{"formula": "YAuGa", "sg": "Pnma", "xc": "Meep, on r²SCAN", "dense-line contrast of the mask [%]": 93.2, "reticle-induced offset in best focus between two pitches [nm]": 10.2}
{"formula": "rock-salt CaO", "sg": "Fm-3m", "xc": "r²SCAN+U+rVV10", "maximum directional κL at 300 K from the r2SCAN+U phonon Boltzmann transport equation [W m⁻¹ K⁻¹]": 31.83}
{"formula": "CrY2SbO7", "sg": "Imma, #74", "case": "temperature: 300", "xc": "Boltzmann equation in the hybrid HSE06", "remark": "without scattering by spins", "average κL at 300 K (HSE06, BTE) [W m⁻¹ K⁻¹]": 3.16, "smallest eigenvalue of κ_lat (HSE06, phonon BTE, T = 300 K) [W m⁻¹ K⁻¹]": 2.73, "ratio of largest to smallest principal lattice thermal conductivity at 300 K from the phonon Boltzmann equation at the HSE06 level": 1.32}
{"formula": "half-Heusler SnPtTh", "xc": "an optimally tuned hybrid with spin-orbit coupling", "calculated energy gap [eV]": 0.78}
{"formula": "HgNa2GeTe4", "sg": "I-42m, #121", "xc": "r²SCAN with independent particles and HSE06's gap, where absorption reaches 1 per μm", "remark": "by direct transitions alone, 0.13 eV above the indirect gap", "photon energy at which the absorption coefficient reaches 1 μm⁻¹ [eV]": 0.72}
{"formula": "Au2GeO3", "sg": "P212121", "case": "carriers: electrons", "xc": "HSE06 hybrid DFT", "minimum vertical separation between the two lowest conduction bands near the CBM (HSE06, up to 5 eV) [eV]": 0.01}
{"formula": "Ga3Hf2Sc", "sg": "Amm2, #38", "xc": "r2SCAN meta-GGA", "V/N [Å³ per atom]": 18.9}
{"formula": "Ta3NaO8", "sg": "P2_1/c, #14", "xc": "r2SCAN meta-GGA", "proportion of the positive part of the thermal expansion coefficient α at 300 K cancelled by phonons with Grüneisen parameter γ < 0, from the r2SCAN functional [%]": 1, "orientationally averaged coefficient of linear thermal expansion αL at 300 K from fully quasiharmonic r²SCAN calculations [ppm/K]": 6.5, "thermoelastic relaxation strength ΔTE (r²SCAN, T = 300 K) [parts per thousand]": 5.11}